Formula & Space group & Method & Result \\
\hline
Rh$_2$ZnGe & Fm$\bar{3}$m, #225 & r2SCAN meta-GGA & volume 13.5 Å³ per atom \\
C10H4S4 & C2221 & r2SCAN+rVV10 & mean Bader basin volume (C) 10.8 Å³; mean Bader basin volume (H) 6.1 Å³; mean Bader basin volume (S) 25.1 Å³ \\
Ca$_5$Au$_3$ & P6$_3$/mcm, #193 & r2SCAN meta-GGA & interband ε2 (0.5 eV) 60; interband ε2 (0.75 eV) 36; interband ε2 (1 eV) 31; interband ε2 (1.25 eV) 35; interband ε2 (1.5 eV) 28; interband ε2 (2 eV) 9.8 \\
La$_2$Rh$_4$AuSb$_3$ & P$\bar{4}$m2, #115 & r2SCAN meta-GGA & permittivity at 633 nm (ε1) 3.2; permittivity at 633 nm (ε2) 15 \\